Calculated properties

Within DFT-r2SCAN, hexagonal Mo₂N₃ (space group P6₃22, #182) is found to have a density of 7.08 g/cm³, a cohesive energy of 5.57 eV/atom and a states at Fermi level of 0.12 per eV per atom.

Experiment gives NaAlSi2O6 (C2/c) a density of 3.33 g/cm³ (jadeite, calculated from X-ray cell). Within DFT-r2SCAN, jadeite (NaAlSi2O6) (space group C2/c) is found to have a density of 3.34 g/cm³, an energy above competing phases of -6 meV/atom and a cohesive energy of 6.11 eV/atom.

CsSiCl2F3 (space group C2) was studied in r2SCAN+rVV10, where its density equals 3.14 g/cm³ and its cohesive energy equals 4.30 eV/atom.

tetragonal Au₃KCs₄Cl₂ (space group P4mm, #99) was studied in r2SCAN+rVV10, where its density equals 6.01 g/cm³, its energy above competing phases equals 11 meV/atom and its cohesive energy equals 2.92 eV/atom.

orthorhombic SnYLaBaOS (space group Cmcm, #63) was studied in r2SCAN+rVV10, where its density equals 5.81 g/cm³, its energy above competing phases equals 233 meV/atom, its cohesive energy equals 5.41 eV/atom and its states at Fermi level equals 0.40 per eV per atom.

Within DFT-r2SCAN, cubic Ni₄₈Si₁₆C (space group Fm-3m, #225) (nonmagnetic calculation) is found to have a density of 8.07 g/cm³, a cohesive energy of 5.11 eV/atom and a states at Fermi level of 0.25 per eV per atom.

Within OFR2, trigonal Ti₄ZnCuN₃ (space group P3m1, #156) is found to have a density of 5.97 g/cm³ and a states at Fermi level of 0.30 per eV per atom.

Within DFT-r2SCAN, orthorhombic PbIn₃AuNa (space group Pmma, #51) is found to have a density of 8.21 g/cm³, an energy above competing phases of 81 meV/atom, a cohesive energy of 2.61 eV/atom and a states at Fermi level of 0.39 per eV per atom.

Within DFT-r2SCAN, cubic Zn₃TeO₆ (space group Ia-3, #206) is found to have a density of 6.28 g/cm³, an energy above competing phases of 44 meV/atom and a cohesive energy of 3.80 eV/atom.

In experiments on CaNdAlO4 (K2NiF4 type, I4/mmm), the density is 5.52 g/cm³. CaNdAlO4 (space group I4mm) was studied in DFT-HSE06, where its density equals 5.59 g/cm³ and its energy above competing phases equals 10 meV/atom.

Within DFT-r2SCAN, Hf4Ta4GeSi8As3SeS3 (space group P4mm) is found to have a density of 8.94 g/cm³, a cohesive energy of 5.79 eV/atom and a states at Fermi level of 0.212 per eV per atom.

orthorhombic W₃TeS₅ (space group Cmc2₁, #36) was studied in r2SCAN+rVV10, where its density equals 7.92 g/cm³, its energy above competing phases equals 21 meV/atom and its cohesive energy equals 5.55 eV/atom.

orthorhombic Al₇Ag₅Ca (space group Imm2, #44) was studied in DFT-r2SCAN, where its density equals 5.55 g/cm³, its energy above competing phases equals 13 meV/atom, its cohesive energy equals 3.35 eV/atom and its states at Fermi level equals 0.24 per eV per atom.

rhombohedral Ta₃Cd₄SbO₁₄ (space group R-3m, #166) was studied in DFT-r2SCAN, where its density equals 7.96 g/cm³, its energy above competing phases equals -4 meV/atom and its cohesive energy equals 5.44 eV/atom.

Within r2SCAN+U, Y3VO6 (space group R-3) is found to have a density of 5.05 g/cm³ and an energy above competing phases of 22 meV/atom.

Mn3FeCo4Bi2 (space group I4/mmm) was studied in DFT-r2SCAN, where its density equals 9.37 g/cm³, its energy above competing phases equals 115 meV/atom, its cohesive energy equals 3.83 eV/atom and its states at Fermi level equals 0.41 per eV per atom.